Simulation summary

When NaF (Fm-3m) is measured, the shear modulus is 31 GPa (rocksalt), the Young's modulus is 79.01 GPa (single crystal), the Poisson's ratio is 0.24, the C11 is 97 GPa (295 K) and the C12 is 23.8 GPa (NaCl type, single crystal, 300 K, adiabatic). Within LAK, rock-salt NaF [Fm-3m] is found to have an isotropic shear modulus of 37.3 GPa, an isotropic Young's modulus of 93.6 GPa, an isotropic Poisson's ratio of 0.256, an elastic constant C11 of 144 GPa, an elastic constant C12 of 24.1 GPa and an elastic constant C13 of 24.1 GPa.
sanbornite (barium disilicate) was studied in r2SCAN+D4, where its calculated band gap equals 5.54 eV.